| crystal | space group | case | theory | remark | result |
|---|---|---|---|---|---|
| L21 TiCo₂Sn | - | - | PBEsol | doubtful: the average over energy may be far from the value at the Fermi level itself, and can even change the other way | spin polarization near E_F 57.01 % |
| VS2 | - | sheet, +2.4% biaxial strain in its plane | PBEsol | - | spin polarization near E_F 2.13 %; mean normal membrane stress (tension positive) 2.485 N/m |
| C2 Cr1 N3 Zr4 | #139 | same cell size and shape as Zr₄TiC₂N₃ | PBEsol | - | spin polarization near E_F 13.56 % |
| Bi2 Fe1 O6 Ru1 | #146 | biaxial ε_∥ = +2%, (0001) plane | PBEsol | doubtful | spin polarization near E_F 39.17 % |
| Ba2Zr2V3O12 | R-3 | - | vdW-DF-cx | doubtful: the average over energy may be far from the value at the Fermi level itself, and can even change the other way | spin polarization near E_F 95.66 % |
| W2VN3 | P-6 | - | LAK | doubtful | spin polarization near E_F 63.76 %; largest on-site spin moment 1.329 Bohr magnetons |
| Hg8 Pd1 V3 | #123 | same cell size and shape as V₃PdZn₈ | optB88-vdW | - | spin polarization near E_F 7.42 %; largest on-site spin moment 1.722 Bohr magnetons |
| Ru5Rh3 | Im-3m | - | WC | - | spin polarization near E_F -2.27 %; largest on-site spin moment 0.360 Bohr magnetons |
| Ga1 Ru3 | #194 | - | LAK | - | spin polarization near E_F -23.68 %; largest on-site spin moment 0.961 Bohr magnetons |
| Co1 Cu1 Nb1 | #74 | - | r²SCAN+rVV10 | - | spin polarization near E_F 0.93 %; largest on-site spin moment 1.698 Bohr magnetons |
| cubic PbVO3 | Pm-3m | - | PW91 | doubtful | spin polarization near E_F 59.56 %; largest on-site spin moment 1.033 Bohr magnetons |
| F6 Li2 V1 | #164 | - | PBE+D3(BJ) | - | spin polarization near E_F 100 %; largest on-site spin moment 0.970 Bohr magnetons |
| B2 CoFe | #221 | P = 15 GPa | PBEsol | doubtful | spin polarization near E_F -58.70 % |
| Hf1 Se4 V1 | #10 | - | PBE+D3(BJ) | - | spin polarization near E_F 69.59 %; largest on-site spin moment 1.231 Bohr magnetons |
| Ir1 Ni1 O6 Sr2 | #87 | P = 8 GPa | PBE | doubtful | spin polarization near E_F 27.53 % |
| Co2 Cu1 In1 | #156 | - | RPBE | doubtful | spin polarization near E_F -49.24 % |
| Sr2RuNbO6 | P4/mmm | +1% biaxial strain in the (001) plane | PBE | doubtful | spin polarization near E_F -48.75 % |
| Ba2 Ce1 Mo1 S6 | #123 | - | PBEsol | doubtful | spin polarization near E_F 32.05 %; largest on-site spin moment 0.941 Bohr magnetons |
| Mo1 S2 Se2 V1 | #156 | biaxially strained by +1.5% in the (0001) plane, cell otherwise fixed | PBE+D3(BJ) | - | spin polarization near E_F -47.57 %; largest on-site spin moment 0.737 Bohr magnetons; energy relative to the unstrained structure 5.416 meV per atom; mean biaxial stress (tension positive) 3.309 GPa |
| Fe2CuNi | R-3m | - | PBEsol | doubtful | spin polarization near E_F -45.06 % |
| VSi2C2Sn | P3m1 | - | PBE | doubtful | spin polarization near E_F 64.01 % |
| Hf1 N2 V1 | #123 | - | r2SCAN | doubtful | spin polarization near E_F 41.97 %; largest on-site spin moment 1.790 Bohr magnetons |
| Ce2 O2 Te1 | #139 | - | PBE | - | spin polarization near E_F 99.90 %; largest on-site spin moment 0.928 Bohr magnetons |
| Ir2 Nb1 O8 V1 | #6 | - | PBEsol | - | spin polarization near E_F 31.91 %; largest on-site spin moment 0.917 Bohr magnetons |